Q: What does TASK give for tin oxide (SnO) (space group Pmn2_1) (shear strain of +3.6% between the [001] and [010] directions)?
A: The hole mass (harmonic mean over directions) is 0.734 m_e.